Calculated properties

Formula & Space group & Case & Theory & Remark & Result \\
\hline
trigonal Ti₂Rh₃Cu(101̄0) surface & P3̄m1, No. 164 & 3.7 Å thick layer & DFT-r2SCAN & - & vacuum work function 4.24 eV \\
triclinic TlCr₅Se₈ & P1̄, No. 2 & Ni_Cr (site 1 of 3), on 1 of 10 sublattice sites & MACE-MPA-0 (machine-learned potential) & - & substitution energy E_sub 0.91 eV \\
Y2Ru3RhSi4 & P-4m2 & neutral Rh-on-Ru antisite (site 3 of 3), 30-atom cell, from the pure elements & r²SCAN+SOC & doubtful: it includes the strain energy of another functional's geometry & defect formation enthalpy ΔHf -0.47 eV \\
orthorhombic BaCuGa₂(001) surface & Cmcm, No. 63 & 14.2 Å thick layer & WC & doubtful & density of electronic states g(E) within roughly 0.2 eV on either side of the Fermi level 0.458 states/eV per atom \\
monoclinic Cs₂Cd₂SPo₂(010) surface & C2/m, No. 12 & 11.8 Å thick layer & BLYP & doubtful: it includes the strain energy of another functional's geometry & γ_surf 0.22 J m-2 \\
trigonal YbAl₂Ge₂ & P3̄m1, No. 164 & - & DFT-PBEsol & - & calculated E_gap 0.00 eV \\
tetragonal PuNTe & P4/nmm, No. 129 & Sb_Te, x_Sb = 25% & rVV10+SOC & - & density of electronic states g(E) within roughly 0.4 eV on either side of the Fermi level 1.492 states/eV per atom; total spin magnetic moment of the cell 14.73 μ_B; maximum site-projected spin moment 3.936 μ_B; maximum magnitude of the site-projected orbital moment 1.729 μ_B \\
rhombohedral PtPdAgB & R3m, No. 160 & - & PET-OMAD-S (machine-learned potential) & - & E_form -0.14 eV per atom \\